GeSi$_{8}$C in Imm2, No. 44, As-for-Si substitution (AsSi) (site 5 of 8), sublattice concentration 1/40 | GFN1-xTB (tight binding) | density of states within about 0.4 eV of the Fermi level 0.170 states/eV per atom
Zr$_{2}$Sn$_{3}$Se$_{10}$ in C2/m, No. 12, neutral interstitial H atom (H$_\text{i}$), supercell of 30 atoms | HSE06+D3(BJ) | computed widest gap near the Fermi level 0.959 eV | computed gap between filled and empty levels 0.000 eV
V$_{2}$CrMn in P4/mmm, No. 123 | v2-sregTM | density of states within about 0.4 eV of the Fermi level 0.645 states/eV per atom
AgCuIn$_{2}$Te$_{3}$S in Cm, No. 8 | r2SCAN meta-GGA | volume 29.5 Å³ per atom
Mo4S5Se2Te in Pm, sheet, 1 layer | r2SCAN+D3(BJ) | electron effective mass 0.51 electron masses
WIr$_{2}$Al$_{8}$(001) surface in Immm, No. 71, film thickness 16.5 Å | DFT (PBEsol) | surface energy 1.99 J/m²
Sc$_{2}$Co$_{3}$Pt in R$\bar{3}$m, No. 166, Zn-for-Co substitution (ZnCo), doped with 16.7% zinc | PBEsol+DMFT | largest lasting moment of a d shell in the paramagnet 0.402 μB | largest instantaneous moment of a d shell 1.487 μB
Cd$_{3}$HgS$_{2}$Te$_{2}$ in P3m1, No. 156 | Stillinger-Weber (force field) | volume 29.1 Å³ per atom
Ti$_{7}$WSn$_{2}$C$_{4}$P$_{2}$ in Cm, No. 8, closely spaced dopants | HISS | density of states within about 0.4 eV of the Fermi level 0.292 states/eV per atom
Ca2CdI6 in C2/m | r2SCAN+D3(BJ)-ATM | computed smallest direct gap 2.946 eV
Nb$_{4}$W$_{2}$RuCu in R$\bar{3}$m, No. 166, neutral W vacancy (VW), 32-atom supercell, referenced to the pure elements | HSE06 hybrid DFT (remark: doubtful: it includes the strain energy of another functional's geometry) | formation energy 1.63 eV
Cs2CaCl2I2 in I4/mmm, Te substituting for Cl, 1 in 10 | HSE06 hybrid DFT | lattice constant a 5.574 Å | lattice constant c 19.42 Å | mean distance from the doped site to its 2 nearest neighbours 3.063 Å | change in volume per atom 2.674 %
Sc$_{5}$MnCu$_{4}$(110) surface in P4/mmm, No. 123, film thickness 4.5 Å | HSE06 hybrid DFT (remark: doubtful) | magnetic moment 0.28 μB per atom
Zr$_{2}$Cu$_{2}$GeSiP$_{2}$ in P$\bar{4}$m2, No. 115, neutral P antisite on the Ge site (PGe), 32-atom supercell, referenced to the pure elements | r2SCAN+SOC (remark: doubtful) | formation energy -0.52 eV
PdTeSe in P21/m, (010) surface, 7.8 Å film | HSE06 hybrid DFT | density of states within about 0.2 eV of the Fermi level 0.428 states/eV per atom
Ti$_{2}$Pd$_{2}$Au$_{2}$InAl in P$\bar{4}$m2, No. 115, neutral Au antisite on the Ti site (AuTi) (8-fold site), 32-atom supercell, referenced to the pure elements | DFT (PBEsol) | formation energy 1.38 eV
Al2AsBi in I-42d, (110) surface, 4.3 Å film | HSE06 hybrid DFT | computed band gap 2.12 eV
1T-titanium disulfide, Fe-for-Ti substitution (FeTi), doped with 11.1% iron | HSE06 hybrid DFT (remark: doubtful: the moment doesn't fit the electron count, so bands are partly filled on this k-mesh) | computed widest gap near the Fermi level 0.593 eV | computed gap between filled and empty levels 0.000 eV | net spin moment of the cell 0.996 μB | largest spin moment on one atom 1.411 μB; vs expt.: undoped TiS2 (C6, P-3m1): optical gap 0.7 eV (298 K, Ti1+xS2, x near 0)
HfZrAsP in P$\bar{3}$m1, No. 164, neutral Zr vacancy (VZr), supercell of 32 atoms | DFT (PBEsol) | density of states within about 0.4 eV of the Fermi level 0.367 states/eV per atom
CaTi2O4-type magnesium aluminate, Fe-for-Mg substitution (FeMg), sublattice concentration 1/6 | RS-DDH | computed gap between filled and empty levels 5.712 eV | net spin moment of the cell 4 μB | largest spin moment on one atom 3.682 μB
LiAg$_{2}$NbSe$_{4}$ in P$\bar{4}$2m, No. 111, neutral Nb vacancy (VNb), supercell of 32 atoms | SCAN+rVV10 | net spin moment of the cell 0.993 μB | largest spin moment on one atom 0.109 μB
diamond cubic Si in Fd-3m, Nb substituting for Si, 1 in 32 | HSE06 hybrid DFT | computed widest gap near the Fermi level 0.352 eV | computed gap between filled and empty levels 0.000 eV | net spin moment of the cell 1 μB | largest spin moment on one atom 0.633 μB; vs expt.: undoped Si (crystalline, Fd-3m): band gap 1.1 eV
AgInGeS4 in I-4, Sn substituting for In, 1 in 5 | N12 | largest spin moment on one atom 0.156 μB
ScTi$_{4}$Rh$_{5}$ in P4/mmm, No. 123 | DFT (PBEsol) | bulk modulus 191 GPa